{"formula": "YAG (Y3Al5O12)", "sg": "Ia-3d", "case": "Be on Y's site", "xc": "HSE06", "remark": "this charge state isn't settled", "distance from the Be atom to its nearest neighbour, O (charge -1) [Å]": 1.59, "displacement of the Be atom from the lattice site (charge -1) [Å]": 1.28}
{"formula": "tetragonal dizinc stannate", "sg": "#91", "case": "Be at the Sn position (Be_Sn)", "xc": "r2SCAN", "remark": "this charge state isn't settled", "distance from the Be atom to its nearest neighbour, O (charge -2) [Å]": 1.57, "displacement of the Be atom from the lattice site (charge -2) [Å]": 0.79}